DFT results

Sr3ZrTi2O9 in Cmmm by PBE+U => hole effective mass m$_h$* harmonically averaged over directions 1.234 m_0